Computed values

aluminum antimonide (AlSb) (F-43m), Sb recoil, E_PKA = 17.2 eV, one run, T = 0 K, 144 atoms, CN = 4 (Al), initial velocity along [-0.2 -1 -0.57], 29° off the PKA→bonded neighbor vector, impact parameter b = 1.3 Å to Al 2.3 Å ahead by r²SCAN molecular dynamics -> number of vacant Al sites left 1, number of vacant Sb sites left 0.00, number of atoms left out of place (interstitial, shifted or on another element's site) 1, number of atoms that took a like atom's site 0.00, final distance of the struck atom from its site 0.3 Å
aluminum fluoride (AlF3), F recoil, α-AlF3, 2 Al neighbours, 176-atom supercell at 0 K, PKA direction ≈3° from [11-20], 39° from the closest bond direction, impact parameter 0.2 Å with the F atom 4.8 Å ahead, single trajectory at E_PKA = 22.6 eV by r²SCAN molecular dynamics -> number of vacant Al sites left 0.00, number of vacant F sites left 1, number of atoms left out of place (interstitial, shifted or on another element's site) 1, number of atoms that took a like atom's site 0.00, final distance of the struck atom from its site 3.5 Å